{"compound": "Al3P2As", "space_group": "P3m1", "method": "PET-MAD-S 1.6 (machine-learned potential)", "bulk modulus [GPa]": 75}
{"compound": "hexagonal HfB2", "system": "biaxial ε∥ = +2.4%, (0001) plane", "method": "LDA", "density of states within about 0.2 eV of the Fermi level [states/eV per atom]": 0.109, "energy relative to the unstrained cell [meV/atom]": 20.67, "mean in-plane stress, positive in tension [GPa]": 14.06}
{"compound": "c-BP", "system": "-0.5% uniaxial strain parallel to [111]", "method": "PBE+D3", "theoretical band gap [eV]": 1.2, "expt.": "unstrained BP (F-43m): band gap = 2.0 eV (298 K)"}
{"compound": "Sr2PbTiO6", "space_group": "I4/m", "method": "GGA-PBEsol", "remark": "doubtful", "hole mass (harmonic mean over directions) [m_e]": 2.419}
{"compound": "NiTiSb", "space_group": "F-43m", "method": "PET-OMat-S (machine-learned potential)", "lowest optical phonon at the zone centre (negative if imaginary) [cm⁻¹]": 203.6}
{"compound": "Cd3ZnTe4", "space_group": "Cm", "method": "GGA-PBEsol", "volume [Å³/atom]": 33}
{"compound": "ScAlN2", "space_group": "P4/mmm", "method": "LDA", "bulk modulus [GPa]": 241}
{"compound": "Bi2O2Se", "space_group": "I4/mmm", "method": "PET-OMat-S+D3(BJ) (machine-learned potential)", "lowest optical phonon at the zone centre (negative if imaginary) [cm⁻¹]": 60.57}
{"compound": "PbSi3", "space_group": "C2/m", "method": "GGA-PBE", "remark": "doubtful", "density of states within about 0.2 eV of the Fermi level [states/eV per atom]": 0.049}
{"compound": "VHfS4", "space_group": "P2/m", "method": "HSEsol", "net moment [μB/atom]": 0.2}
{"compound": "GaAl2AsSb2", "space_group": "Imm2", "method": "LDA", "remark": "without LO-TO splitting", "top optical phonon [cm-1]": 354}
{"compound": "YAl3N4", "space_group": "P3m1", "system": "at the lattice parameters of ScAl3N4", "method": "GGA-PBEsol", "static permittivity": 10}
{"compound": "ZnSnO2", "space_group": "P4mm", "method": "HSE06@PBE", "theoretical smallest direct gap [eV]": 2.175}
{"compound": "InGaAl2Se6", "space_group": "Cm", "system": "+1.2% biaxial strain in the (001) plane", "method": "r²SCAN", "energy relative to the unstrained cell [meV/atom]": 1.970, "mean in-plane stress, positive in tension [GPa]": 0.968}
{"compound": "YW6P4Cl4", "space_group": "P-1", "system": "-2.4% uniaxial strain parallel to [010]", "method": "PET-MAD-S 1.6 (machine-learned potential)", "energy relative to the unstrained cell [meV/atom]": 5.082, "uniaxial stress, positive in tension [GPa]": -3.814}
{"compound": "Hf2ZrS3Se3", "system": "freestanding sheet, uniaxial Δa/a0 = +0.5%, with a the shortest lattice vector", "method": "GGA-PBE", "electron affinity [eV]": 5.1}
{"compound": "WMoC", "space_group": "R3m", "method": "WC", "density of states within about 0.2 eV of the Fermi level [states/eV per atom]": 0.487, "mean Fermi velocity [10⁵ m/s]": 5.844}
{"compound": "CoAg3Cu2Sn6", "space_group": "P-3m1", "method": "MACE-MPA-0 (machine-learned potential)", "volume [Å³/atom]": 21}
{"compound": "TiVCN", "space_group": "P4/mmm", "system": "at the lattice parameters of TiNbCN", "method": "LAK", "density of states within about 0.2 eV of the Fermi level [states/eV per atom]": 0.657, "mean Fermi velocity [10⁵ m/s]": 4.010}
{"compound": "ZrN", "space_group": "P6_3/mmc", "method": "GGA-PBEsol", "density [g/cm³]": 6.356, "lattice constant a [Å]": 3.738, "lattice constant c [Å]": 4.544, "expt.": "ZrN (cubic, Fm-3m): density = 7.35 g/cm³ (theoretical density)"}
{"compound": "rock-salt LiCl", "method": "SevenNet-0 (machine-learned potential)", "energy of formation [eV/atom]": -1.9, "expt.": "formation enthalpy = -408 kJ/mol (cubic)"}
{"compound": "Sc3InN4", "space_group": "C2/c", "method": "GGA-PBEsol", "energy relative to the C2/m order with 42% unlike pairs [meV/atom]": -0.424}
{"compound": "V2SSe3", "system": "freestanding sheet, at the lattice parameters of W2SSe3", "method": "r²SCAN", "remark": "doubtful", "hole mass (harmonic mean over directions) [m_e]": 0.815}
{"compound": "CrBr2", "space_group": "C2/m", "system": "6 GPa", "method": "rVV10", "remark": "not the ground state", "net moment [μB/atom]": 1.3}
{"compound": "SnSSe", "system": "freestanding sheet", "method": "GGA-PBE", "remark": "doubtful", "ionization energy [eV]": 6.5}
{"compound": "Sr2TiN2Br2", "space_group": "I4/mmm", "system": "+1.6% uniaxial strain along [001], other dimensions held", "method": "GGA-PBE", "energy relative to the unstrained cell [meV/atom]": 0.118, "uniaxial stress, positive in tension [GPa]": 0.101}
{"compound": "B3 ZnO", "system": "biaxial ε∥ = -3%, (110) plane", "method": "PET-OMat-S (machine-learned potential)", "energy relative to the unstrained cell [meV/atom]": 14.06, "mean in-plane stress, positive in tension [GPa]": -5.937}
{"compound": "RbPb2O6I", "space_group": "Fm-3m", "method": "MACE-MPA-0 (machine-learned potential)", "remark": "without LO-TO splitting", "top optical phonon [cm-1]": 720}
{"compound": "AuInO2", "space_group": "P3m1", "method": "r2SCAN+rVV10", "theoretical band gap [eV]": 0.0}
{"compound": "Mg2Zn3O5", "space_group": "Cm", "system": "+1% uniaxial strain along [100]", "method": "LDA", "volume [Å³/atom]": 11}
{"compound": "periclase (MgO)", "system": "biaxial ε∥ = +1.6%, (001) plane", "method": "GW (G₀W₀@PBE)", "theoretical band gap [eV]": 6.9, "expt.": "unstrained MgO (rock-salt, Fm-3m): band gap = 8.0 eV (approximate value)"}
{"compound": "YNbO4", "space_group": "P2/c", "system": "biaxial ε∥ = +2%, (010) plane", "method": "GGA-PBEsol", "longest distance from Y to its first shell of neighbours [Å]": 2.407, "strain normal to the (010) plane [%]": -1.819}